Relaxed structures from a DFT study of one Cl atom on free-standing graphene with a divacancy whose 4 rim atoms are replaced by O

They can include metastable forms, forms that only their symmetry keeps from distorting, and reference structures, such as a clean host or a free molecule. Many lattices were held, and may come from another functional. Learned potentials proposed many of the starting structures, and made any amorphous part.

A sheet (66 C, 1 Cl and 4 O atoms), relaxed in r2SCAN+rVV10:
71
Lattice="14.7365 0 0 -7.3683 12.7622 0 0 0 14" pbc="T T F"
O 5.497 12.35 5.741
C -3.068 6.026 5.85
C -1.851 6.746 5.844
C -4.313 8.164 5.846
C -1.861 8.169 5.84
C 0.605 8.158 5.846
C -3.099 8.888 5.842
C -0.631 8.872 5.841
C 9.184 8.873 5.846
C -5.591 10.276 5.84
C -3.126 10.312 5.847
C -0.638 10.286 5.849
C 1.834 10.277 5.848
C 6.741 10.274 5.842
O 7.943 10.946 5.824
C 5.523 10.982 5.846
C 9.232 0.34 5.923
O 1.859 0.409 5.888
C 4.277 0.37 5.878
C 6.751 0.354 5.883
C 11.76 1.737 5.94
O -0.58 1.815 5.93
C 1.839 1.786 5.894
C 4.299 1.792 5.89
C 6.767 1.769 5.901
C 9.248 1.761 5.937
C 10.5 2.45 5.92
C 0.619 2.488 5.902
C 3.063 2.498 5.891
C 5.53 2.483 5.897
C 8.011 2.469 5.916
C 12.947 2.483 5.9
C -1.819 3.895 5.863
C 0.628 3.902 5.881
C 3.071 3.909 5.889
C 5.532 3.903 5.897
C 7.999 3.89 5.899
C 10.467 3.873 5.882
C -0.602 4.62 5.863
C 1.848 4.615 5.878
C 4.306 4.611 5.892
C 6.763 4.603 5.893
C 9.228 4.594 5.882
C 11.68 4.598 5.861
C -0.614 6.031 5.852
C 1.839 6.034 5.868
C 4.3 6.026 5.886
C 6.754 6.018 5.882
C 9.217 6.017 5.866
C 0.613 6.744 5.855
C 3.068 6.739 5.876
C 5.527 6.728 5.883
C 7.981 6.732 5.869
C 10.435 6.74 5.853
C 5.517 8.148 5.877
C 7.965 8.143 5.857
C 3.062 8.152 5.873
C 1.833 8.861 5.85
C 4.295 8.857 5.885
C 6.737 8.86 5.86
C 4.305 10.268 5.883
C -4.389 11.041 5.851
C -1.879 11 5.854
C 0.602 10.99 5.857
C 3.065 10.981 5.876
C -1.858 12.413 5.87
C 0.619 12.404 5.88
C 3.075 12.379 5.944
C -4.327 12.465 5.871
C 11.727 0.279 6.177
Cl 11.934 0.155 8.259

A sheet (66 C, 1 Cl and 4 O atoms, net moment 0.1 μB), relaxed in r2SCAN+rVV10:
71
Lattice="14.7365 0 0 -7.3683 12.7622 0 0 0 14" pbc="T T F"
C 11.695 0.296 5.746
O 1.867 0.407 5.679
O -0.583 1.822 5.677
C 12.958 2.485 5.744
C -5.593 10.277 5.744
O 7.949 10.94 5.676
O 5.498 12.356 5.679
C -4.33 12.466 5.747
C 9.225 0.35 5.804
C 4.275 0.369 5.788
C 6.748 0.355 5.813
C 11.754 1.721 5.752
C 1.838 1.777 5.76
C 4.295 1.791 5.803
C 6.763 1.771 5.816
C 9.244 1.762 5.8
C 10.492 2.45 5.784
C 0.617 2.481 5.759
C 3.058 2.493 5.804
C 5.524 2.484 5.82
C 8 2.474 5.813
C -1.82 3.889 5.783
C 0.627 3.897 5.802
C 3.068 3.907 5.833
C 5.529 3.903 5.834
C 7.994 3.892 5.818
C 10.464 3.874 5.796
C -0.599 4.616 5.799
C 1.847 4.612 5.832
C 4.302 4.61 5.844
C 6.759 4.605 5.831
C 9.225 4.595 5.81
C 11.678 4.597 5.798
C -3.069 6.023 5.807
C -0.614 6.028 5.817
C 1.839 6.032 5.843
C 6.752 6.021 5.832
C 9.215 6.019 5.811
C -1.85 6.744 5.812
C 0.613 6.742 5.833
C 5.526 6.73 5.843
C 7.979 6.734 5.816
C 10.435 6.739 5.807
C 5.518 8.15 5.832
C 7.964 8.146 5.799
C -4.312 8.165 5.799
C -1.859 8.167 5.811
C 0.607 8.157 5.832
C 3.063 8.152 5.845
C -3.098 8.888 5.797
C -0.628 8.87 5.819
C 1.836 8.859 5.836
C 4.297 8.855 5.834
C 6.738 8.865 5.801
C 9.185 8.873 5.783
C -3.126 10.312 5.784
C -0.635 10.288 5.814
C 1.841 10.278 5.822
C 4.307 10.269 5.805
C 6.748 10.281 5.758
C -4.389 11.041 5.752
C -1.879 11 5.8
C 0.603 10.991 5.817
C 3.07 10.972 5.804
C 5.527 10.986 5.76
C -1.86 12.413 5.804
C 0.617 12.408 5.813
C 3.09 12.393 5.788
C 4.298 6.026 5.851
C 3.067 6.736 5.851
Cl 0.005 0.018 8.324

A sheet (66 C, 1 Cl and 4 O atoms), relaxed in r2SCAN+rVV10:
71
Lattice="14.7365 0 0 -7.3683 12.7622 0 0 0 14" pbc="T T F"
Cl 11.927 0.164 5.74
C 11.735 0.288 7.835
C 9.242 0.35 8.088
O 1.87 0.418 8.12
C 4.288 0.379 8.128
C 6.761 0.363 8.124
C 11.77 1.746 8.068
O -0.57 1.824 8.081
C 1.85 1.795 8.114
C 4.31 1.801 8.117
C 6.777 1.778 8.105
C 9.259 1.77 8.07
C 0.629 2.498 8.107
C 3.074 2.507 8.116
C 5.541 2.492 8.109
C 8.021 2.478 8.091
C 10.51 2.459 8.087
C 12.957 2.492 8.108
C -1.809 3.904 8.142
C 0.639 3.911 8.127
C 3.082 3.918 8.118
C 5.543 3.912 8.108
C 8.009 3.899 8.105
C 10.478 3.882 8.121
C -0.592 4.629 8.143
C 1.858 4.624 8.129
C 4.316 4.62 8.114
C 6.774 4.612 8.111
C 9.238 4.603 8.12
C 11.691 4.607 8.141
C 1.85 6.043 8.138
C 4.31 6.035 8.119
C 6.764 6.028 8.121
C 9.227 6.026 8.134
C 3.078 6.748 8.13
C 5.537 6.737 8.122
C 7.991 6.741 8.132
C 10.445 6.749 8.147
C 3.072 8.161 8.134
C 5.527 8.158 8.127
C 7.975 8.152 8.143
C 4.306 8.866 8.121
C 6.747 8.869 8.142
C 4.315 10.277 8.124
C -1.869 11.009 8.149
C 0.612 10.999 8.15
C 3.075 10.99 8.134
C -1.848 12.422 8.135
C 0.629 12.413 8.128
C 3.085 12.388 8.068
C -4.316 12.474 8.134
C -3.058 6.035 8.15
C -0.604 6.04 8.152
C -1.841 6.755 8.158
C 0.623 6.753 8.15
C -4.303 8.173 8.153
C -1.851 8.178 8.161
C 0.615 8.167 8.159
C -3.089 8.897 8.158
C -0.621 8.881 8.162
C 1.844 8.87 8.156
C 9.194 8.882 8.153
C -5.581 10.285 8.16
C -3.115 10.321 8.154
C -0.628 10.295 8.155
C 1.844 10.286 8.159
C 6.751 10.283 8.16
C 5.533 10.991 8.158
O 7.953 10.955 8.177
C -4.379 11.05 8.151
O 5.508 12.359 8.261

A sheet (66 C, 1 Cl and 4 O atoms), relaxed in r2SCAN+rVV10:
71
Lattice="14.7365 0 0 -7.3683 12.7622 0 0 0 14" pbc="T T F"
O 7.947 10.941 5.643
O 5.502 12.351 5.594
C 11.698 0.295 5.674
O 1.863 0.407 5.689
C 4.28 0.372 5.706
C 6.753 0.357 5.71
C 9.229 0.351 5.708
C 11.758 1.722 5.686
O -0.576 1.816 5.682
C 1.843 1.786 5.701
C 4.301 1.795 5.71
C 6.768 1.774 5.713
C 9.248 1.763 5.708
C 0.627 2.488 5.7
C 3.067 2.499 5.709
C 5.53 2.488 5.713
C 8.005 2.477 5.712
C 10.495 2.452 5.701
C 12.958 2.487 5.692
C -1.816 3.89 5.702
C 0.632 3.904 5.707
C 3.075 3.912 5.712
C 5.534 3.907 5.713
C 7.998 3.895 5.71
C 10.468 3.876 5.706
C -0.595 4.62 5.706
C 1.852 4.618 5.71
C 4.308 4.614 5.712
C 6.764 4.609 5.71
C 9.229 4.598 5.709
C 11.682 4.599 5.706
C -3.065 6.025 5.708
C -0.609 6.031 5.707
C 1.843 6.037 5.708
C 4.302 6.03 5.706
C 6.756 6.024 5.703
C 9.219 6.021 5.706
C -1.846 6.746 5.707
C 0.617 6.745 5.706
C 3.072 6.741 5.703
C 5.53 6.736 5.701
C 7.984 6.736 5.699
C 10.439 6.742 5.707
C 7.968 8.148 5.688
C -4.308 8.166 5.706
C -1.855 8.169 5.706
C 0.611 8.161 5.701
C 3.068 8.156 5.692
C 5.52 8.153 5.691
C -3.094 8.889 5.705
C -0.624 8.873 5.703
C 1.839 8.862 5.692
C 4.3 8.857 5.685
C 6.742 8.867 5.676
C 9.188 8.875 5.696
C -5.59 10.278 5.685
C -3.121 10.314 5.701
C -0.63 10.29 5.703
C 1.843 10.28 5.686
C 4.305 10.271 5.668
C 6.753 10.275 5.673
C -4.384 11.043 5.693
C -1.875 11.002 5.705
C 0.608 10.993 5.699
C 3.075 10.972 5.673
C 5.523 10.99 5.698
C -1.856 12.415 5.707
C 0.622 12.41 5.707
C 3.095 12.393 5.693
C -4.322 12.466 5.697
Cl 5.857 10.933 8.406

A sheet (66 C, 1 Cl and 4 O atoms), relaxed in r2SCAN+rVV10:
71
Lattice="14.7365 0 0 -7.3683 12.7622 0 0 0 14" pbc="T T F"
Cl 5.714 12.287 5.514
C 5.597 10.854 6.454
C 6.783 10.193 6.741
O 7.976 10.875 6.673
C 4.344 10.272 6.821
C -5.567 10.247 6.92
C 6.764 8.818 7.023
C 4.317 8.865 7.014
C 9.205 8.853 7.045
C 1.869 10.297 7.035
C -4.38 11.032 7.019
C 3.109 11.008 7.025
C 5.531 8.135 7.072
C 7.987 8.12 7.096
C -4.294 8.157 7.125
C -1.844 8.173 7.125
C 0.624 8.169 7.099
C 3.081 8.162 7.099
C -3.083 8.886 7.097
C -0.614 8.878 7.095
C 1.855 8.874 7.051
C -3.113 10.31 7.067
C -0.62 10.292 7.091
C -1.867 11.001 7.094
C 0.623 10.999 7.095
C -1.857 12.414 7.127
C -4.33 12.456 7.105
O 1.851 0.397 7.185
C 4.273 0.365 7.151
C 6.75 0.357 7.171
C 4.29 1.786 7.211
C 6.76 1.77 7.239
C 3.052 2.491 7.235
C 5.522 2.48 7.24
C 3.066 3.905 7.249
C 1.847 4.617 7.248
C 4.302 4.608 7.243
C -3.059 6.033 7.236
C -0.604 6.039 7.217
C 1.847 6.04 7.201
C 4.302 6.023 7.207
C 6.757 6.013 7.22
C 9.223 6.017 7.231
C 3.077 6.746 7.176
C 5.531 6.722 7.176
C 7.99 6.718 7.192
C 10.445 6.739 7.202
C -1.84 6.752 7.191
C 0.624 6.753 7.17
C 0.622 12.412 7.154
C 9.233 0.348 7.261
C 1.826 1.776 7.25
C 9.237 1.772 7.347
C 0.605 2.485 7.33
C 8.002 2.472 7.3
C -1.82 3.91 7.34
C 0.626 3.902 7.294
C 5.527 3.9 7.258
C 7.994 3.893 7.293
C 10.459 3.896 7.329
C -0.6 4.629 7.286
C 6.759 4.6 7.264
C 9.222 4.602 7.287
C 11.68 4.611 7.309
C 3.088 12.399 7.291
O -0.599 1.822 7.445
C 10.477 2.483 7.394
C 11.722 1.785 7.523
C 12.93 2.503 7.451
C 11.656 0.345 7.8
O 5.141 12.536 8.486
